Crystal	Space group	Case	Functional	Remark	Result
bare monoclinic HfO₂(-111)	-	reaction AlMe2Cl → AlMeCl* + Me* (dissociative adsorption), 1.31 nm² cell	RPBE//r2SCAN+rVV10	not checked against measurements	energy of adsorption of the unreacted species (exothermic taken as negative) -1.33 eV; reaction energy from the separated reactants to the product, at the best site found -0.89 eV
Si(100)-2×1 fully terminated by H–Si–Si–H dimers	-	reaction Si-H* + AlH3(NMe3) → Si-AlH2(NMe3)* + H2 (ligand exchange on a hydrogen-ended surface), 1.18 nm² cell	r2SCAN+rVV10	not checked against measurements	activation energy Ea measured from the adsorbed state 1.16 eV; E(TS) − E(separated reactants) 0.73 eV; reverse barrier height measured from the adsorbed product state 1.23 eV
In₂O₃ (Ia-3) doped with titanium to 4.8×10²⁰ cm⁻³ (1.56% of the indium sites)	-	periodic array of neutral dopants, site beside 6 O, at the undoped r2SCAN lattice, site symmetry 2, no spin-orbit coupling	r2SCAN meta-GGA	not checked against measurements; another form is close in energy, and other methods may prefer it	rms electron–impurity matrix element times supercell volume at momentum transfer 0.54 Å⁻¹, 0.99 eV from the band edge 83 eV Å³
cubic IrAl	Pm-3m	Cr diffusion via vacancies, on Al's site, paired with a vacancy of Al	PBEsol on r2SCAN geometries	not checked against measurements	impurity–vacancy binding energy (positive if attractive) -0.06 eV
tetragonal (P42/nmc) Hf0.25Zr0.75O2 with La on 6.25% of the cation sites and compensating vacancies on 1.56% of the O sites	-	stress-free, one quasi-random Zr23Hf7La2O63 cell	r2SCAN meta-GGA	the same calculation in r2SCAN+rVV10 missed its lab check; the tetragonal cell is distorted, and is tetragonal only on average	εr^S (static, mean) 55.8; minimum principal value of the static relative permittivity tensor at fixed strain 21.1; intermediate principal value of the clamped static dielectric tensor 57.9; maximum principal static dielectric constant, strain-clamped 88.3
A-type lanthanum oxide	-	Al-Si pair (Al_{La}–Si_{La}), charge -1, atom: Si with 3 O at 1.72 to 1.79 Å, part of the defect	r2SCAN ΔSCF	such values missed their lab check; the frozen core may make Si's shifts 10 to 20% too large	Si 2p XPS chemical shift vs. Si on the La site (q = +1) -1.61 eV; initial-state term of ΔEB(Si 2p) (reference: Si on the La site, defect charge +1) -1.02 eV; Si 2p XPS shift due to final-state effects (referenced to silicon substituting for lanthanum in the +1 charge state) -0.59 eV
amorphous In-Ga-Zn oxide (In:Ga:Zn = 2:1:3)	-	Zn atom (bonded to 4 O; 3.46 Å from the defect) at interstitial H (charge +1; as a hydroxyl; nearest metals Zn at 2.2 Å, Zn at 2.4 Å, Zn at 2.4 Å, Zn at 2.5 Å and Zn at 3.2 Å)	r2SCAN meta-GGA	not checked against measurements; a learned potential made the glass; includes a lasting rearrangement of the glass; without the cell's charged background, about 0.2 eV higher per unit of positive charge; with the core hole its sign may differ	initial-state contribution to the Zn 1s binding energy shift from the average over Zn atoms in the defect-free film 0.14 eV; initial-state ΔBE(Zn 1s) vs. the same atom without the defect -0.01 eV
tetragonal RuO₂ (ruthenium dioxide)	P4₂/mnm	V_Ru–C complex, C next to 3 O, including the vacancy's formation, C taken from diamond, removed Ru referred to the pure element	r2SCAN meta-GGA	not checked against measurements; run without spin, though r2SCAN would give the crystal moments	E_sol (no ZPE) 2.14 eV
SiI₃CH₃* → CH₃* + SiI₃* on the Si-terminated (10-11) surface of hexagonal MoSi₂	-	-	harmonic transition-state theory on rev-vdW-DF2	this method missed its lab check on barriers; the surface itself rearranges; an adsorbate has partly split	log10 kb (s⁻¹ per site, unit coverages) at 300 °C -9.5
hexagonal SiC (silicon carbide)	P6₃mc	4H polytype	r2SCAN meta-GGA	-	Bader charge of C on the site beside 4 Si -2.77 e
adsorbate-free Ta (110) facet	-	C atom (bonded to O and 2 C, and to Ta of the surface; one of 2 alike) of intact adsorbed hexafluoroacetylacetone (enol), coverage 0.81 per nm²	PBEsol ΔSCF on r2SCAN+rVV10 geometries	its lab check passed, but had no case like this	C 1s binding energy (referenced to the Fermi level, calibrated to one measured line) 285.98 eV
In-Zn-O in the amorphous phase (In:Zn at. ratio 2:1)	-	O atom (bonded to 2 In and 2 Zn; 2.88 Å from the defect) at an O vacancy holding one H (charge +1; as H on metal; the missing O was bonded to 3 In and 1 Zn; nearest metals In at 2.0 Å, Zn at 2.2 Å, In at 2.2 Å, In at 2.7 Å and Zn at 3.3 Å)	r2SCAN meta-GGA	such values missed their lab check; a learned potential made the glass	¹⁷O quadrupole coupling C_Q (eQV_zz/h) 3.16 MHz; asymmetry ηQ of the quadrupole coupling tensor 0.60
orthorhombic Ni₂Si (dinickel silicide)	Pnma	Ti dopant on a Si site	r2SCAN meta-GGA	not checked against measurements	solution energy of Ti relative to bulk Ti and bulk Si 0.51 eV
clean Ge(100)-p(2×2) with buckled dimers	-	reaction SiCl4 → SiCl3* + Cl* (dissociative adsorption), 1.28 nm² cell	transition-state theory on HSE06-D3(BJ)//r2SCAN+rVV10	r2SCAN+rVV10 missed its lab check on barriers	log10 of the reaction rate per free site in s⁻¹ from the gas at 1 Torr and 100 °C 3.3; log10 of the reaction rate per free site in s⁻¹ from the gas at 1 Torr and 200 °C 2.9; log10 of the reaction rate per free site in s⁻¹ from the gas at 1 Torr and 300 °C 2.7; log10 of the reaction rate per free site in s⁻¹ from the gas at 1 Torr and 400 °C 2.5; base-10 logarithm of the rate constant (s⁻¹) at 100 °C, with the adsorbed state as the initial state 6.4; base-10 logarithm of the rate constant (s⁻¹) at 200 °C, with the adsorbed state as the initial state 7.6
α-quartz silica	-	B-Na pair (B_{Si}–Naᵢ), charge +1, spin 1/2, about C1 symmetry, nucleus: O with 1 Si at 1.67 Å and 1 Na at 2.26 Å, with the most spin	HSE06 hybrid DFT	not fully relaxed	a_iso(¹⁷O) -43.0 MHz; ¹⁷O anisotropic HFCC A_aniso (A∥ = A_iso + 2A_aniso) -133 MHz; ¹⁷O NQCC -15.4 MHz; asymmetry of the EFG tensor 0.48; site spin magnetisation (Voronoi-cell integration) 0.907 electrons; s-orbital spin population in the atom's PAW sphere 0.012 electrons
oxidation of the Ge–Si bond in the SiGe cluster model GeH₂(SiH₃)-SiH₃ by H₂O₂ in aqueous solution	-	6 further explicit waters, etchant at 1 mol/L, multistep oxidation	ωB97M-V/SMD//B3LYP-D4	this method missed its lab check	E_elec(PC) rel. to isolated reactants -448.9 kJ mol⁻¹
HCOOH on clean Ti(0001)	-	coverage 0.84 per nm², intact	r2SCAN+rVV10	the slab's magnetism is unchecked; the slab's magnetism is probably much exaggerated; at best metastable, as a reacted form is lower in r2SCAN+rVV10	change in work function on adsorption (ΔΦ) -0.62 eV; absolute Hirshfeld spin moment of the adsorbate 0.16 Bohr magnetons
α-AlF3(11-20)	-	top Al atom (originally bonded to 5 F) carrying 2 CO, 1.39 nm² cell	r2SCAN+rVV10	a state may be metastable	QTAIM charge of the Al atom 2.62 e; total Bader charge of the ligands 0.02 e; distance the Al atom is displaced outwards 0.00 angstrom; shortest bond length between the Al atom and the surface 1.74 angstrom; number of surface atoms still bonded to the Al atom 4
corundum (alumina)	-	Rh dopant on an Al site, charge +2, spin 1, about C1 symmetry, nucleus: O with 3 Al at 1.90 to 2.08 Å and 1 Rh at 1.95 Å, 1.95 Å from the atom with the most spin	HSE06 hybrid DFT	-	a_iso(¹⁷O) -3.40 MHz; ¹⁷O anisotropic HFCC A_aniso (A∥ = A_iso + 2A_aniso) -5.68 MHz; ¹⁷O NQCC -5.03 MHz; asymmetry of the EFG tensor 0.43; site spin magnetisation (Voronoi-cell integration) 0.049 electrons; s-orbital spin population in the atom's PAW sphere 0.001 electrons
BN	F-43m	recoiling N atom, bonded to 4 B, 184-atom cell at 0 K, kicked about 3° off [111], 68° from pointing at a bonded neighbour, on a line that passes 0.2 Å from the B atom 4.7 Å ahead, one trajectory after a recoil of 32.6 eV	r2SCAN molecular dynamics	-	ΔE_pot at 25.94 fs (relative to the pristine crystal) 22.31 eV; ΔE_pot at 40.53 fs (relative to the pristine crystal) 23.61 eV; ΔE_pot at 59.74 fs (relative to the pristine crystal) 22.86 eV; ΔE_pot at 87.04 fs (relative to the pristine crystal) 22.39 eV; ΔE_pot at 130.66 fs (relative to the pristine crystal) 20.57 eV
surface reaction CO(ad) → C(ad) + O(ad) on Rh(211) with coadsorbed carbon at 5.6 atoms/nm²	-	1.07 nm² cell	RPBE//rev-vdW-DF2	not checked against measurements; the surface itself rearranges; the layer has a lower arrangement that the search missed	ΔEr (each adsorbed species calculated separately) 1.69 eV
amorphous Ga-Zn oxide (Ga:Zn = 1:1)	-	O atom (neighbours Ga at 1.83 Å (which has 4 O), Ga at 1.90 Å (4 O), Zn at 1.98 Å (4 O); 3.75 Å from the defect) at an O vacancy (charge 0; the missing O was bonded to 2 Ga and 2 Zn; nearest metals Ga at 1.2 Å, Ga at 1.6 Å, Zn at 2.4 Å, Zn at 2.4 Å and Zn at 3.4 Å), 1 eV broadening, energy scale calibrated to ZnO's measured peak	r2SCAN with a full core hole	not checked against measurements; a learned potential made the glass	oxygen K-edge photoabsorption cross section at peak 1 of 3 0.97 Mb; O K-edge absorption cross section at the 2nd of 3 peaks 1.08 Mb; O K-edge absorption cross section at the 3rd of 3 peaks 0.42 Mb
bare (111)-oriented Ir	-	band of the antisymmetric deformation of CH3 bonded to N (the lower in wavenumber of 2 such; 2 modes per cell) at the reacting site before the step SiMe3* → SiMe2* + Me* (earlier: SiMe3(NMe2) dissociates at its bond to NMe2), 1.0 nm² cell	DFT (PBEsol)	such values missed their lab check in r2SCAN+rVV10	harmonic freq. (intensity-weighted avg.) 1315 cm^-1
clean Cu₂O(111) slab	-	surface Cu atom (bonded to O, and to Cl of the adsorbate; 0.6 Å below the adsorbate-free surface's top heavy atom) beside reacted SiH2Cl2 (split into ClH2Si (on Cu and O) and Cl (on Cu)), coverage 0.81 per nm²	r2SCAN on r2SCAN+rVV10 geometries	another termination may be more stable; the surface is metastable, as it has a lower form; includes a rearrangement of the slab; other products may be lower	net Bader charge of the copper atom in the ground state 0.50 e; final-state partial charge on Cu from Bader analysis, including the charge of the core hole 1.05 e